Ia-3 In2O3 with 4.8×10²⁰ Mo atoms/cm³ occupying 1.56% of the In positions, periodic supercell, dopant charge state q = 0, site next to 6 O, undoped r2SCAN cell parameters, site point group -3, SOC not included / DFT (r2SCAN) (remark: not checked against measurements; another form is close in energy, and other methods may prefer it; dopant states pin the Fermi level, so the carrier count is an estimate) / net magnetisation per impurity atom: 2.59 Bohr magnetons / spin magnetic moment at the Mo site: 2.17 Bohr magnetons / magnetic moment on the nearest neighbors of Mo: 0.03 Bohr magnetons
Ni2Si [Pnma], vacancy-mediated migration of Y, at a Ni lattice site with a paired Ni vacancy, cell axes ordered b < a < c, rich limits bounded by the pure elements or by spontaneously forming vacancies, no competing compounds included / PBEsol on r2SCAN geometries (remark: the same calculation in r2SCAN missed its lab check; an upper bound; diffusion in real samples may be far faster) / activation energy for diffusion including vacancy formation in the nickel-rich limit: 2.32 eV / activation energy for diffusion including vacancy formation in the silicon-rich limit: 1.38 eV
cerium-doped α-Ga2O3 (R-3c), 3.12% Ga-site substitution, 1.3×10²¹ cm⁻³, neutral dopants in a periodic supercell, undoped r2SCAN lattice parameters, without SOC / TASK on r2SCAN geometries (remark: not checked against measurements; dopant states pin the Fermi level, so the carrier count is an estimate) / E_F − E_CBM: 0.332 eV
α-cristobalite SiO2(101) with 4.9 single silanols per nm², band of the O-H stretch of hydrogen-bonded OH bonded to Si (mixed with the O-H stretch of weakly hydrogen-bonded OH bonded to Hf and Si; the higher in wavenumber of 2 such; one mode per cell) at the reacting site after the step O-HfCl3* + glycol → O-HfCl2(OCH2CH2OH)* + HCl (earlier: HfCl4 binds at O-H and loses Cl as HCl), 1.6 nm² cell / DFT-PBEsol (remark: not checked against measurements; another conformer than in r2SCAN+rVV10; the product may have lower forms) / infrared intensity I_⊥ (per cell, field perpendicular to the surface plane): 280 km/mol
alpha-Al2O3, C–Zr defect pair (C_O–Zr_Al), charge +1, C1 symmetry, local vibrational mode: the only one / HSE06 at r2SCAN's lattice (remark: its lab check passed, but had no case like this; may lie within the host's longitudinal optical band) / harmonic frequency calculated in the 80-atom host supercell with one k-point: 935 1/cm
reaction Ru(chd)(CO)3* → Ru(CO)3* + chd* on Al/Ru-terminated RuAl(110), chd: 1,3-cyclohexadiene / RPBE//rev-vdW-DF2 (remark: a lower path, on which other bonds change too, may exist; the barrier may be far too high, as the path may not begin at the reactant's lowest pose; DFT didn't follow the whole path) / barrier height from the adsorbed reactant to the transition state: 1.79 eV / TS energy vs. gas-phase reactant: 0.45 eV
Si(111):H with a single H on every topmost Si atom, S atom (bonded to 2 Si of the surface) of adsorbed atomic S, θ = 0.87 nm⁻² / r2SCAN+rVV10 (remark: at best metastable, as a reacted form is lower; a bond of the surface opens) / min. S-Si bond length (to surface): 2.10 Å / longest S–Si(surf) bond length: 2.19 Å / height relative to the topmost heavy atom of the surface before adsorption: 1.2 Å
amorphous mixed oxide of indium, gallium and zinc in the atomic proportions 3:1:1, O atom (bonded to 3 In and 1 Zn; 3.87 Å from the defect) at an O vacancy with one H 2.7 Å away (charge -1; as H on metal; the missing O was bonded to 4 In; the metals nearest to the vacant site are In at 1.9 Å, In at 2.3 Å, In at 2.6 Å, In at 2.7 Å and In at 2.8 Å) / DFT (r2SCAN) (remark: not checked against measurements; a learned potential made the glass; it may ionize in a larger cell; metals trap two of the electrons, and in HSE06 such forms are almost never as stable as charge +1; without the cell's charged background, about 0.2 eV higher per unit of positive charge; with the core hole its sign may differ) / initial-state O 1s core-level binding energy shift relative to the O average in the defect-free film: 0.21 eV / defect-induced initial-state shift in the O 1s binding energy of the same atom: 0.12 eV
reaction of adsorbed H2O with adsorbed O to form 2 adsorbed OH on the Hf/N-terminated (100) surface of HfN / optB88-vdW//rev-vdW-DF2 (remark: not checked against measurements) / reaction energy relative to isolated adsorbed species, without coadsorbate interactions: -1.53 eV
step Ru(acac)3* → Ru(CH3C(O)CHC(CH2)O)(acac)2* + H* on the (10-15) face of ruthenium precovered by 5.9 Si atoms per nm², 1.69 nm² cell, acac: acetylacetonate / RPBE//rev-vdW-DF2 / TS energy vs. gas-phase reactant: 1.85 eV
ferroelectric orthorhombic HfO2, La–Ta defect pair (La_Hf–Ta_Hf), charge -1, spin 1/2, about C1 symmetry, nucleus: O with 2 Hf at 2.06 to 2.16 Å, 1 Ta at 2.17 Å and 1 La at 2.89 Å, 2.17 Å from the atom with the most spin / PBEsol on HSE06 geometries (remark: the electron may be partly the host's own) / isotropic hyperfine interaction with the oxygen-17 nucleus: 2.23 MHz / ¹⁷O dipolar hyperfine coupling T (A∥ = a_iso + 2T): -3.62 MHz / quadrupolar coupling constant χ of oxygen-17: 1.23 MHz / N↑ − N↓ in the atom's Voronoi cell: 0.048 electrons
amorphous HfO2 on monolayer WSe2, O atom (bonded to 3 Hf at 2.03 to 2.18 Å; 2.7 Å from the defect's centre; 6.3 Å into the amorphous HfO2 from the other interface) at interstitial H (charge -1; 6.6 Å into the amorphous HfO2 from the interface) in a stack / PBEsol ΔSCF on HSE06+D3(BJ) geometries (remark: atoms' shifts narrowly missed their lab check; one small model of the interface; includes a wider rearrangement of the stack) / O 1s chemical shift from the average binding energy in the bulk-like region of the amorphous HfO2 in the absence of the defect: -0.09 eV / initial-state term of the O 1s XPS chemical shift, measured from the mean peak position within the amorphous HfO2 layer of the model without the defect: -0.11 eV / core-hole screening part of the oxygen 1s XPS peak shift from the mean position inside the defect-free amorphous HfO2 layer: 0.02 eV
supported Fe_6 cluster on bare ZrN(100), prior to any reaction with the substrate / RPBE (remark: the same calculation in r2SCAN+rVV10 missed its lab check; its magnetic state differs between methods; the flat form isn't level) / E(heaped or upright) − E(flat-lying): -0.53 eV
wurtzite AlN with Ca on 8.33% of the cation sites and Zr on 8.33% of the cation sites, (0001) film at -3% biaxial strain, one quasi-random Al40Ca4Zr4N48 cell, lowest unconstrained path found for polarization reversal in 48 formula units / DFT (LDA) (remark: not checked against measurements) / activation barrier for ferroelectric switching: 77.3 meV per formula unit
low-density a-InGaZnO4 (ρ = 5.53 g/cm³), Ga atom (bonded to 4 O; 3.01 Å from the defect) at an O vacancy with one H 2.5 Å away (charge -1; as H on metal; the missing O was bonded to 4 In; the metals nearest to the vacant site are In at 1.9 Å, In at 2.0 Å, In at 2.5 Å, In at 2.7 Å and Ga at 3.6 Å) / DFT (r2SCAN) (remark: such values missed their lab check; a learned potential made the glass; metals trap two of the electrons, and in HSE06 such forms are almost never as stable as charge +1; includes a lasting rearrangement of the glass) / ⁷¹Ga QCC (C_Q): 11.6 MHz / EFG tensor asymmetry: 0.86
ZnO, vacancy–H defect pair (V_Zn–H_i), N↑ − N↓ equivalent to 1 μB at q = 0 and 0 μB at q = -1 / DD-r2SCAN (remark: such values missed their lab check) / relaxation energy in charge state 0, from the equilibrium geometry of charge state -1: 0.73 eV / S (q = 0, from the q = -1 geometry): 24 / effective phonon energy at charge 0, 0/-1 configuration coordinate: 25 meV / relaxation energy in charge state -1, from the equilibrium geometry of charge state 0: 0.99 eV / S (q = -1, from the q = 0 geometry): 29 / effective phonon energy at charge -1, 0/-1 configuration coordinate: 30 meV